First-principles data

reaction AlH(N(CH3)2)2* → AlH(N(CH3)2)* + N(CH3)2* on Al-terminated Ni2Al3(10-11) by rev-vdW-DF2 (remark: this method puts whole depositions too far uphill) → reaction energy with each species adsorbed separately 0.15 eV
the reaction N2* → 2 N* on Ir(100) by rev-vdW-DF2 (remark: not checked against measurements) → reaction energy with each species adsorbed separately 0.29 eV
H2(ads) → 2 H(ads) on Si-terminated tetragonal WSi2(112), N precoverage 9.6 nm⁻², A = 1.24 nm² by rev-vdW-DF2 (remark: not checked against measurements; the surface itself rearranges; the layer rearranges into a lower form than its reference; the layer has a lower arrangement that the search missed; may include a further rebuilding of the surface) → reaction energy with each species adsorbed separately -2.72 eV
amorphous SiO2 with 4.1 Si-CH3 per nm², etch step (*O)2Si(CH3)2 + HF(g) + NH3(g) → (*O)SiF(CH3)2 + *OH + NH3(g) (HF breaking the Si-O back bond, with NH3 as the proton's relay), at the Si that starts bonded to O at 1.64, O at 1.65, C at 1.84 and C at 1.85 Å, whose 1.64 Å bond breaks, 1.45 nm² cell by r2SCAN+rVV10 (remark: not checked against measurements; may include the release of crowding strain; one patch of a glass that a learned potential made; one site of one small amorphous model) → ΔE (separated reactants → separated products) -0.49 eV, reaction energy ΔEr (free reactants to adsorbed products, desorption excluded) -1.16 eV
reaction Ti(CH3)Cl3* + H* → TiCl3* + CH4* on Si/Ti-terminated C54-TiSi2(131) (axes a < b < c) by r2SCAN+rVV10//rev-vdW-DF2 (remark: this method puts whole depositions too far uphill) → reaction energy with each species adsorbed separately -1.38 eV
Si2H6* + F* → SiH3SiH2* + HF* on Mo/Si-terminated tetragonal MoSi2(110) by RPBE//rev-vdW-DF2 (remark: not checked against measurements; an adsorbate has partly split) → reaction energy with each species adsorbed separately 0.62 eV
chlorine-assisted abstraction CH3OH* + Cl* → CH3O* + HCl* on Mo(321) precovered with 7.2 Cl per nm², A = 1.11 nm² by optB88-vdW//rev-vdW-DF2 (remark: not checked against measurements) → reaction energy with each species adsorbed separately 0.80 eV
diamond(100)-(2×1), with one H on each dimer atom, etch step F2(g) → 2 F (near the surface, with no covalent bond to it), with none of the surface's bonds parted, where those two aren't free atoms, but lie 1.9 Å apart as the molecule's anion (the first reaction of F2 near the C-C dimer bond of (*C)2(*CH)CH), 1.01 nm² cell by rev-vdW-DF2//r2SCAN+rVV10 (remark: not checked against measurements; the gas has taken charge in one state, which semilocal DFT tends to put too low) → ΔE from the separated reactants to the product -0.44 eV
fluorinated α-Al2O3(0001), with 5.1 terminal F and 5.1 bridging F per nm², etch step *AlF2 + *O + HF(g) + HF(g) → *AlF2-F + *O-H + HF(g) (HF splitting its H-F bond over AlF2 and O, with a second HF as the proton's relay), 1.37 nm² cell by rev-vdW-DF2//r2SCAN+rVV10 (remark: not checked against measurements; other bonds change too; the product isn't quite the equation's) → ΔE (separated reactants → separated products) -0.29 eV, reaction energy ΔEr (free reactants to adsorbed products, desorption excluded) -0.86 eV
otherwise clean InN(10-10), reaction In(CH3)2* → InCH3* + CH3* (decomposition of an adsorbed fragment; the group's CH3 moves to a surface In atom that is three or more bonds from its site, and its In atom bonds to a surface N atom that is two bonds from its site) at two bonded surface atoms (In-H and N-In(CH3)2), 1.61 nm² cell by rev-vdW-DF2//r2SCAN+rVV10 (remark: not checked against measurements; the initial surface has a lower form; the surface rearranged as it relaxed) → reaction energy -0.27 eV, ΔEr (product at best site found) -1.07 eV
amorphous La2O3, reaction La-O + CH3OH → La-OCH3 + H-O of one molecule with one La-O bond, at one 2.36 Å bond picked for a low transition state, with the attacked La bonded to 6 O, and the leaving O to 4 La at angles of 98°, 102° and 103° to the bond by r2SCAN+rVV10 (remark: this method missed its lab check on reaction energies; a learned potential made the glass; other bonds change too; the search is unsure in glasses with a metal; the molecule falls apart with no barrier; the attacked bond doesn't fully break) → ΔEr with respect to the isolated gas molecule and the empty glass host (exothermic if < 0) -1.03 eV
bare tetragonal W2N(001), of the β-Mo2N type, etch step CCl4(g) → C (on 5 W) + 4 Cl (each on 2 W) (CCl4 breaking its C-Cl bond), cell area 1.46 nm² by r2SCAN+rVV10 (remark: not checked against measurements; the surface is metastable, as it has a lower form) → ΔE from the separated reactants to the product -11.67 eV
reaction AlH(CH3)2* → Al(CH3)2* + H* on Al-terminated θ-CuAl2(001) precovered with 2.2 dmap per nm², 1.83 nm² cell, dmap: 1-dimethylamino-2-propoxide by r2SCAN+rVV10//rev-vdW-DF2 (remark: this method puts whole depositions too far uphill; the layer rearranges into a higher form than its reference, and a lower one may exist; the surface itself rearranges) → reaction energy with each species adsorbed separately 0.17 eV
chlorine-covered rutile TiO2(110) with 2.6 on-top and 2.6 bridge-site Cl atoms per nm², etch step *TiCl2 + *O + HF(g) + HF(g) → *TiCl2-F + *O-H + HF(g), where F is shared with Ti (HF splitting its H-F bond over TiCl2 and O, with a second HF as the proton's relay), Ti–O = 1.83/1.84/1.96/2.01 Å and Ti–Cl = 2.47/2.50 Å for one Ti of the site before the step, 1.15 nm² supercell by RPBE//r2SCAN+rVV10 (remark: not checked against measurements; includes the strain of a crowded layer; other bonds change too; sensitive to the slab's thickness; the product isn't quite the equation's) → ΔE_rxn (separated reactants → separated products) 0.23 eV, energy of the adsorbed products relative to the separated reactants, before desorption -0.09 eV, energy change on desorption of the gaseous product 0.33 eV
Si2H6* + Cl* → SiH3SiH2* + HCl* on Co/Si-terminated CoSi(100) with 8.5 Cl/nm² precoverage, A = 1.17 nm² by optB88-vdW//rev-vdW-DF2 (remark: not checked against measurements; the surface itself rearranges; it may split as it lands; the layer rearranges into a higher form than its reference, and a lower one may exist) → reaction energy with each species adsorbed separately 0.81 eV
surface reaction CH2C(O)CHC(O)O_ads → CH2C(O)CHCO_ads + O_ads on single-crystal Rh(100) by optB88-vdW//rev-vdW-DF2 (remark: not checked against measurements) → reaction energy with each species adsorbed separately -0.08 eV